[DFT-r2SCAN] amorphous indium gallium zinc oxide with an atomic ratio of In:Ga:Zn = 1:1:4, O atom (bonded to 1 In and 3 Zn; 3.89 Å from the defect) at an O vacancy (charge +2; the missing O was bonded to 1 In, 1 Ga and 1 Zn; nearest metals In at 2.3 Å, Zn at 2.5 Å, Ga at 2.7 Å, In at 3.4 Å and In at 3.5 Å) (remark: not checked against measurements; a learned potential made the glass; without the cell's charged background, about 0.2 eV higher per unit of positive charge; with the core hole its sign may differ): initial-state O 1s binding-energy shift (relative to its element's mean in the defect-free film) = 0.18 eV, initial-state O 1s binding-energy shift (relative to the same atom without the defect) = 0.13 eV
[rev-vdW-DF2] surface reaction Al(N(CH3)2)2F(ads) → Al(N(CH3)2)2(ads) + F(ads) on Al3Ti(110) with Al termination: Al-F distance in the transition state (breaking bond) = 3.15 Å, magnitude of the transition state's imaginary frequency (rigid slab) = 114 cm-1, net Bader charge on the adsorbate in the transition state = -1.65 e, zero-point correction to the forward barrier = -0.03 eV
[PBEsol on HSE06 geometries] 4H-SiC (P63mc), B on Si's site, 4H polytype, charge 0, spin 1/2, on the hexagonal site of Si, about Cs symmetry, nucleus: Si with 4 C at 1.86 to 1.89 Å, 1.86 Å from the atom with the most spin, mean of 2 alike: net spin on the atom (in its Voronoi cell) = 0.009 electrons
[transition-state theory on optB88-vdW//r²SCAN+rVV10] clean Ru(0001), reaction [C6H17N2Si]* + MoO2Cl2 → Cl* + [C6H17N2Si]MoO2Cl* at a full inhibitor layer of bis(dimethylamino)dimethylsilane (bound by SiMe2(NMe2)2 → SiC6H17N2* + ½ H2; 1.9 per nm²), 1.57 nm² supercell, gas pressure 10 Pa (remark: not checked against measurements; from a constrained structure, not a true saddle; the adsorbed precursor is ionized, so this holds only at about one per cell; with estimated vibrations): log10 of the rate constant of the reaction from the adsorbed state in s⁻¹ (400 °C) = 3.6